Simulation summary

Task: estimate the DFT-r2SCAN result for the (11-20) surface plane of hexagonal ordered Ba0.5Sr0.5O (P-6m2) (3.6 Å film).
Answer: ionization potential 1.98 eV

Task: estimate the DFT (LDA) result for a freestanding sheet of monoclinic MnTe2S6 (C2/m) (2 layers).
Answer: ionization potential 5.80 eV

Q: What does vdW-DF2 give for a freestanding sheet of monoclinic ordered W0.4Mo0.6S0.8Se1.2 (Cm) (1 layer)?
A: The ionization potential is 5.81 eV.

Q: What does DFT-PBEsol give for the (1 0 0) surface plane of monoclinic ZrHgS2 (zirconium mercury sulfide) (C2/c) (6.2 Å film)?
A: The ionization potential is 5.62 eV.

Q: What does DFT (LDA) give for the (1 0 0) surface plane of tetragonal AlB2As3 (I-4m2) (3.5 Å film)?
A: The ionization potential is 4.84 eV.

Q: What does DFT (LDA) give for a sheet of GaCl (C2/m) (2 layers)?
A: The ionization potential is 4.86 eV.

Task: estimate the DFT-HSE06 result for the (010) surface of Na4TlI5 (Immm) (9.9 Å film).
Answer: ionization potential 6.12 eV

Q: What does DFT-r2SCAN give for the (0 0 1) surface plane of cubic IrBiTe (iridium bismuth telluride) (P213) (9.8 Å film)?
A: The ionization potential is 4.66 eV.

Task: estimate the DFT-HSE06 result for the (1 0 0) surface plane of orthorhombic CoVO4 (cobalt vanadium oxide) (Cmcm) (8.1 Å film).
Answer: ionization potential 6.93 eV

Q: What does DFT-r2SCAN give for the (1 0 0) surface plane of tetragonal ordered Cd0.2Hg0.8Se0.8Te0.2 (I-4m2) (6.6 Å film)?
A: The ionization potential is 5.24 eV.

Q: What does DFT-r2SCAN give for the (1 0 0) surface plane of orthorhombic ordered Si0.5Ge0.25Sn0.25 (Ama2) (10.0 Å film, hydrogen-capped)?
A: The ionization potential is 4.60 eV.

Q: What does DFT-r2SCAN give for the (1 1 0) surface plane of monoclinic KAg3Te2 (potassium silver telluride) (C2/m) (13.0 Å film)?
A: The ionization potential is 4.34 eV.

Q: What does r2SCAN+rVV10 give for the (001) surface of NaFeGe2O6 (C2/c) (10.5 Å film) (remark: not the ground state)?
A: The ionization potential is 6.56 eV.

Task: estimate the r2SCAN+rVV10+SOC result for the (0 1 0) surface plane of monoclinic SrTaF7 (strontium tantalum fluoride) (P21/m) (10.8 Å film).
Answer: ionization potential 9.59 eV

Q: What does r2SCAN+D3(BJ)-ATM give for the (001) surface of Mg4VO5 (I4/m) (8.5 Å film) (remark: not the ground state)?
A: The ionization potential is 1.84 eV.

Task: estimate the HSE06+D3 result for a freestanding sheet of monoclinic Sb2OSSe (C2/m) (1 layer).
Answer: ionization potential 5.63 eV

Task: estimate the DFT-HSE06 result for the (1 1 0) surface plane of cubic strontium hexafluorogermanate (Fm-3m) (11.9 Å film).
Answer: ionization potential 9.74 eV

Task: estimate the HISS+SOC result for the (0 1 0) surface plane of monoclinic Be2ZnTe3 (beryllium zinc telluride) (Cc) (18.3 Å film).
Answer: ionization potential 5.66 eV

Task: estimate the mBEEF result for the (0 1 0) surface plane of monoclinic Cu2CdGeS3Se (Cm) (11.7 Å film).
Answer: ionization potential 5.79 eV

Q: What does DFT (LDA) give for a slab model of the (100) surface of FeSb2O6 (about 9 Å thick, with S for the outermost O)?
A: The ionization potential is 5.67 eV.

Task: estimate the DFT (LDA) result for a freestanding sheet of BiIn3Te6 (bismuth indium telluride).
Answer: ionization potential 4.75 eV

Q: What does DFT-HSE06 give for the (001) surface of Bi2SO6 (C2/c) (3.9 Å film)?
A: The ionization potential is 7.12 eV.

Q: What does r2SCAN+D3(BJ) give for a freestanding sheet of monoclinic Hf2SnSe5Te (Cm) (1 layer) (remark: doubtful)?
A: The ionization potential is 5.67 eV.

Q: What does DFT-r2SCAN give for the (0 0 1) surface plane of orthorhombic BaSnS3 (barium tin sulfide) (Pnma) (7.3 Å film)?
A: The ionization potential is 4.78 eV.

Task: estimate the HSEsol result for a (001) film of GaBr2 (about 10 Å thick, with Cl for the outermost Br).
Answer: ionization potential 7.51 eV

Q: What does DFT-r2SCAN give for the (1 0 0) surface plane of monoclinic K2CaSn2S4 (potassium calcium tin sulfide) (C2/m) (13.0 Å film)?
A: The ionization potential is 4.30 eV.

Task: estimate the TASK result for the (10-10) surface of Rb2CdSnCl6 (R-3) (8.7 Å film).
Answer: ionization potential 6.62 eV

Q: What does r2SCAN+D4 give for the (11-20) surface of Ga2AlBAs4 (R3m) (3.9 Å film)?
A: The ionization potential is 5.67 eV.

Q: What does r2SCAN+D3(BJ) give for the (0 1 0) surface plane of monoclinic Ba2AlSiP (P21/m) (17.3 Å film)?
A: The ionization potential is 2.95 eV.

Q: What does BEEF-vdW give for a freestanding sheet of rhombohedral ZrBrCl (R3m) (2 layers) (remark: doubtful)?
A: The ionization potential is 4.48 eV.

Q: What does optB88-vdW give for the (010) surface of MgCd2Hg2Te5 (Imm2) (9.2 Å film)?
A: The ionization potential is 5.37 eV.

Task: estimate the HISS result for the (100) surface of K2MnI5 (I4mm) (12.5 Å film).
Answer: ionization potential 6.75 eV